| Compound | Space group | System | Theory | Atomic volume [Å³ per atom] |
|---|---|---|---|---|
| Hf3TiTa4Si4 | Amm2 | -1% uniaxial strain along [010] | PET-OMat-S (machine-learned potential) | 17.5 |
| ZnPbH6 | R-3m, #166 | - | PET-OMat-S (machine-learned potential) | 9.5 |